First-principles data

ordered In0.25Al0.75Sb0.25As0.75 [Pmm2] was studied in MACE-MPA-0 (machine-learned potential), where its bulk modulus equals 62 GPa. Within SOGGA11, Pt5Ir4 [I4/mmm] (lattice fixed to that of Co4Pt5) is found to have a theoretical band gap of 0.00 eV. Within PBEsol+DMFT, VHf6Sb2 [P-62m] (at a pressure of 1.5 GPa) is found to have a theoretical band gap of 0.00 eV. Within HSE06+D3(BJ), As3SeS2Cl3 [R3] is found to have a theoretical band gap of 1.81 eV. Within MVS, hafnium(IV) oxide [Pmn21] (remark: doubtful) is found to have a mean electron effective mass of 1.12 m_e. InPd [Pm-3m] was studied in HSE06, where its volume equals 17.5 Å³/atom. palladium monosulfide [P63/mmc] was studied in MACE-MPA-0 (machine-learned potential), where its formation energy equals -0.16 eV/atom. As measured, PdS (P42/m) has a formation enthalpy of -75 kJ/mol. Within HSE12, BiIn5Au6 [R32] is found to have a theoretical band gap of 0.00 eV.